Calculated properties

When the etch step (*N)(*O)2SiF + HF(g) + HF(g) → (*N)(*O)SiF2 + *OH + HF(g) (HF breaking the Si-O back bond, with a second HF as the proton's relay) on amorphous Si2N2O with 1.7 NH2, 3.4 OH and 3.4 NH per nm² (at the Si that starts bonded to F at 1.59, O at 1.62, O at 1.62 and N at 1.70 Å, whose 1.62 Å bond breaks, 1.18 nm² cell) is calculated with rev-vdW-DF2//r2SCAN+rVV10 (remark: r2SCAN+rVV10 missed its lab check on barriers; its edge-sharing tetrahedra may be unusually reactive; one patch of a glass that a learned potential made; one site of one small amorphous model; the surface is metastable, as it has a lower form), the activation energy from the adsorbed state is 1.18 eV, the TS energy relative to isolated reactants is -0.29 eV and the reverse activation barrier with respect to the adsorbed final state is 0.69 eV.
We ran r2SCAN on Pt3Ti (Pm-3m) (L12 structure) and found that its net Bader atomic charge of Pt, site with 8 Pt plus 4 Ti nearest neighbors is -0.56 e and its Bader atomic charge on Ti, site with 12 Pt neighbours is 1.68 e.
When the Zn(Al)–S(N) pair in wurtzite AlN (P6_3mc) (charge 0) is calculated with r2SCAN, the ⟨q_Bader⟩ over 2 Al atoms at 3.8 Å from the defect centre is 2.41 e, the Bader charge of one N atom 3.9 Å from the defect center is -2.41 e and the Bader charge of one N atom 5.4 Å from the defect center is -2.42 e.
We ran HSE06 on the point defect W(Sr) in Aurivillius-phase SrBi2Ta2O9 (Cmc2_1) and found that its W–O nearest-neighbour bond length for charge +1 is 2.06 Å and its W off-site displacement, q = +1 is 1.12 Å.
We ran rev-vdW-DF2//r2SCAN+rVV10 on the reaction Si-O-H* + ZrCl4 → Si-O-ZrCl3* + HCl (next cycle's ligand exchange; following O-H* + SiCl4 → O-SiCl3* + HCl and then O-SiCl3* + H2O → O-SiCl2(OH)* + HCl and then O-SiCl2(OH)* + H2O → O-SiCl(OH)2* + HCl and then O-SiCl(OH)2* + H2O → O-Si(OH)3* + HCl; the grafted Si is bonded to one O of the surface) on α-cristobalite SiO2(101) with 4.9 single silanols per nm² (1.63 nm² cell) (remark: r2SCAN+rVV10 missed its lab check on barriers) and found that its activation energy from the adsorbed state is 0.73 eV, its TS energy relative to isolated reactants is -0.49 eV, its reverse activation barrier Ea,r with respect to the adsorbed products is 0.26 eV and its maximum rise in energy from any state to a later one on the full reaction and desorption profile is 0.75 eV.
We ran r2SCAN molecular dynamics on the recoil ejection of N from the surface of GaN(0001), with H on three in four of the top Ga atoms (kick along the outward normal to the N atom, which has 4 N-Ga bonds to the surface and lies 2.31 Å below the highest atom, 1.05 nm² cell at 0 K, one trajectory after a recoil of 11.93 eV) and found that its N height change z(50.73 fs) − z(0) is 3.51 Å, its N height change z(67.12 fs) − z(0) is 4.01 Å and its N height change z(87.45 fs) − z(0) is 4.51 Å.
When layered hexagonal (held flat) GaN with Ca on 16.7% of the cation sites and Sn on 16.7% of the cation sites (stress-free, one quasi-random Ga32Ca8Sn8N48 cell) is calculated with LDA (remark: not checked against measurements), the E − Ewz is 300.9 meV per formula unit.
We ran PBEsol on HSE06 geometries on the Zn(Al)–C(O) pair in corundum (Al2O3) (charge 0, spin 1/2, about C1 symmetry, nucleus: Al with 6 O at 1.83 to 1.98 Å, 2.89 Å from the atom with the most spin) (remark: this charge is never the stable one; the sign means little, as η is near 1) and found that its ²⁷Al CQ is 3.55 MHz.
When the point defect Pd(Ga) in monoclinic Ga2O3 (charge -1, spin 1, on the Ga site with 6 O at a mean 2.00 Å, about Cs symmetry, nucleus: Pd with 6 O at 2.12 to 2.24 Å, part of the defect and with the most spin) is calculated with HSE06 (remark: transition-metal guests' couplings missed their lab check; the orbital term is left out, and may be large), the isotropic ¹⁰⁵Pd hyperfine coupling a is 102 MHz and the Pd-105 anisotropic hf coupling b (A_parallel = a_iso + 2b) is 3.41 MHz.
We ran PBE0-D3(BJ)//ωB97X-D3(BJ) on the metathesis reaction MoOF4 + Al(C2H5)3 → MoO(C2H5)F3 + Al(C2H5)2F in the gas phase (remark: not checked against measurements) and found that its ΔrH(298 K) is -96.0 kJ mol⁻¹.
When the reaction La-O + H2 → La-H + H-O of one molecule with one La-O bond in a-LaAlO3 (at one 2.22 Å bond picked for a low product, with the attacked La bonded to 6 O, and the leaving O to 3 La at angles of 118° and 127° to the bond) is calculated with transition-state theory on r2SCAN+rVV10 (remark: not checked against measurements; a learned potential made the glass; the search is unsure in glasses with a metal; the attacked bond doesn't fully break; no tunnelling or back reaction), the log10 of the first-order rate constant in s⁻¹ at 400 °C for a molecule adjacent to the bond is 9.5, the common logarithm of the rate per bond in s⁻¹ at sorption equilibrium with 1 bar of gas at 400 °C is 2.3, the log10 of the first-order rate constant in s⁻¹ at 900 °C for a molecule adjacent to the bond is 10.8 and the common logarithm of the rate per bond in s⁻¹ at sorption equilibrium with 1 bar of gas at 900 °C is 4.2.
When La on Hf's site next to Zr on Hf's site in monoclinic HfO2 (P21/c) (charge +2, spin 3/2, about C1 symmetry, nucleus: O with 1 O at 2.10 Å and 4 Hf at 2.20 to 2.45 Å, 8.04 Å from the atom with the most spin) is calculated with HSE06, the site-projected net spin of p character (PAW sphere) is 0.384 electrons.